Calculated properties

A surface Zn atom (bonded to 3 O, and to Cl of the adsorbate; 1.1 Å below the adsorbate-free surface's top heavy atom; one of 3 alike) beside reacted SiMe3Cl (split into C3H9FSi (with F from the slab, with no bond to the surface) and Cl (on Zn)) on fluorinated wurtzite ZnO(0001), with 5.6 bridging F per nm² (coverage = 0.92/nm2) was studied in r2SCAN ΔSCF on r2SCAN+rVV10 geometries (remark: its lab check passed, but had no case like this; the slab has an unscreened polarization field; the slab's own field lowers the top's lines by roughly 0.2 eV against the substrate's; other products may be lower), where its ΔBE(Zn 2p3/2) vs. the substrate peak equals 0.57 eV and its Zn 2p3/2 XPS shift due to initial-state effects, measured from the substrate's own peak equals 0.23 eV.